Computed values

crystal & functional & result \\
\hline
As dopant occupying Si site 3 in plane 1 of an amorphous Ti$_{0.62}$Si$_{0.38}$ contact to Si (4 Ti and 3 Si nearest neighbors, sample 2) & r2SCAN meta-GGA & volume added by the dopant -1.32 Å³; energy left once the dopant is taken out 0.20 eV; volume change left once the dopant is taken out, in size 2.7 Å³ \\
Ga substituting for Si in plane 3 (site 1, 4 Si neighbors) at the a-Ni$_{0.50}$Si$_{0.50}$/Si interface, sample 3 & a tunnelling model on HSE06 + SOC & log10 of the contact resistivity in Ω cm² -9.34 \\
antimony incorporated on the silicon site surrounded by 2 Ti, 2 Ge and 2 Si (plane 1, site 2) in sample 4 of Si$_{0.5}$Ge$_{0.5}$ contacted with amorphous Ti$_{0.33}$(Si,Ge)0.67 & r²SCAN (VASP, relaxed) & segregation energy from the bulk -0.663 eV; shift of the electron barrier -0.108 eV; volume added by the dopant 9.52 Å³ \\
Sn dopant occupying Si site 3 in plane 1 of an amorphous Ti$_{0.50}$Si$_{0.50}$ contact to Si (2 Ti and 3 Si nearest neighbors, sample 10) & PET-MAD (a learned potential, unrelaxed) & segregation energy from the bulk -0.267 eV \\
Sb hopping along Si¹⁺-O-Si²⁺ at a thick rough Si(001)/SiO2 interface, model C (across 14: Si-O-Si 136°) at -1.4% strain & PET-MAD (a learned potential) & formation energy relative to the atom in crystalline Si 2.51 eV; migration barrier 0.73 eV \\
the insertion of GeH2 into H3Si-NH2 & r²SCAN (PySCF) & binding energy of the complex 86.72 kJ/mol; insertion barrier -15.22 kJ/mol; reaction energy -120.56 kJ/mol \\
oxygen on the (110) face of tantalum & the mean of r²SCAN and BEEF-vdW & O adsorption energy at 1/4 ML -5.02 eV; O adsorption energy from 1/4 to 1/2 ML -4.86 eV; O adsorption energy from 1/2 to 1 ML -4.05 eV; upright O vibration at 1/4 ML 477 cm⁻¹; energy of swapping the top two layers under oxygen 0.00 eV/atom \\
O adsorbed on monolayer Tc on Mo(110) under +6% strain & the mean of r²SCAN and BEEF-vdW & O adsorption energy at 1/4 ML -3.68 eV; O adsorption energy from 1/4 to 1/2 ML -3.60 eV; O adsorption energy from 1/2 to 1 ML -2.87 eV; upright O vibration at 1/4 ML 367 cm⁻¹; energy of swapping the top two layers under oxygen -0.070 eV/atom \\